r2SCAN+rVV10 run on Ac2NpN2Te2 (C2/m, monoclinic) finished: formation energy = -1.83 eV per atom
r2SCAN run on YAgAuZn (F-43m, cubic) finished: absorption of a small sphere in water (400 to 700 nm) = 33 μm²/μm³, absorption of a small sphere in water (700 to 1350 nm) = 3.3 μm²/μm³
r2SCAN run on Ca2Au3Ga (Cm, monoclinic) finished: elastic constant (C11) = 95.3 GPa, elastic constant (C12) = 71.8 GPa, elastic constant (C13) = 50.7 GPa, elastic constant (C22) = 115 GPa, elastic constant (C23) = 67.9 GPa, elastic constant (C33) = 89.8 GPa
r2SCAN run on SrSnSi (C2/m, monoclinic) finished: mean Bader charge (Sr) = 1.36 e, mean Bader charge (Sn) = -0.60 e, mean Bader charge (Si) = -0.76 e
r2SCAN+rVV10 run on CsAuThTe3 (Cmcm) finished: electron mass (along a) = 0.53 m_e, electron mass (along c) = 2.2 m_e, electron mass (along b) = 5.1 m_e
r2SCAN run on SrAgIn (Pnma) finished: states at the Fermi level per eV per atom of its element (Sr 4d) = 0.36, states at the Fermi level per eV per atom of its element (Ag 4d) = 0.038, states at the Fermi level per eV per atom of its element (In 5s) = 0.040, states at the Fermi level per eV per atom of its element (In 5p) = 0.59
r2SCAN run on ordered TiFeRhIn0.5Al0.5 (P-4m2, tetragonal) finished: resistivity times mean free path along worst axis = 25.8 ×10⁻¹⁶ Ω m²
r2SCAN+U run on Mn2Cr3O12 (P2_1/c, monoclinic) finished: electron density of states mass = 11 m_e, effective density of conduction states at 300 K = 9.2e+20 per cm³, distance to the next conduction band of its spin = 0.00 eV, hole mass = 34 m_e, hole density of states mass = 12 m_e, effective density of valence states at 300 K = 1e+21 per cm³
r2SCAN+rVV10 run on ZnAu2Cl8 (C2/c, monoclinic) finished: theoretical least direct gap = 1.69 eV, theoretical band gap with spin-orbit coupling = 1.64 eV
r2SCAN run on Sc4N2Te3 (Pnma, orthorhombic) finished: formation energy = -1.66 eV per atom
r2SCAN+rVV10 shifted to the HSE06 gap run on C2H6N2O (P2_12_12_1, orthorhombic) finished: refractive index at long wavelengths = 1.56, electronic permittivity = 2.45, refractive index at 589 nm = 1.58, birefringence at long wavelengths = 0.100, birefringence at 589 nm = 0.104, Abbe number = 54
r2SCAN run on ZrZnGa (P-6m2, hexagonal) finished: interband ε2 (3 eV) = 15, interband ε2 (5 eV) = 13
r2SCAN run on Zr4In2CN (P-3m1, trigonal) finished: interband ε2 (3 eV) = 11, interband ε2 (5 eV) = 9.7
r2SCAN run on Pd15AuSn4 (P4/mmm, tetragonal) finished: states at the Fermi level = 0.67 per eV per atom
r2SCAN+U shifted to the HSE06 gap run on SrLaMnTiO6 (Pc, monoclinic) finished: theoretical onset above band gap = 0.59 eV, onset of direct absorption at 10 per μm = 2.77 eV, direct absorption at 589 nm = 0.00 per μm, efficiency of an ideal solar cell 0.5 μm thick by direct absorption = 6.8 %
HSE06 run on LaV2O6(IO3) (Pbcm) finished: theoretical least direct gap = 4.00 eV, theoretical band gap with spin-orbit coupling = 3.95 eV, theoretical least direct gap with spin-orbit coupling = 4.00 eV